With rev-vdW-DF2, we obtain for AlH(CH3)Cl on the Al/Co-terminated (110) surface of CoAl (remark: some starts fell apart, so it may be short-lived) a shortest adsorbate-to-substrate Al–Co bond distance of 2.45 Å, a shortest adsorbate-surface Al-Al bond length of 2.78 Å, a shortest adsorbate-to-substrate Cl–Al bond distance of 2.54 Å, a shortest adsorbate-to-substrate H–Co bond distance of 1.53 Å, an internal Al-C bond length of the adsorbate of 1.96 Å and an internal C-H bond length of the adsorbate of 1.10 Å. Calculations on AlHCl2 adsorbed on Co(0001) with rev-vdW-DF2 (remark: a bond is so stretched that an adsorbate may be little more than its pieces; some starts fell apart, so it may be short-lived) yield a shortest adsorbate-to-substrate Al–Co bond distance of 2.34 Å, a shortest adsorbate-to-substrate Cl–Co bond distance of 2.33 Å, an internal Al-Cl bond length of the adsorbate of 2.30 Å and an internal Al-H bond length of the adsorbate of 1.58 Å.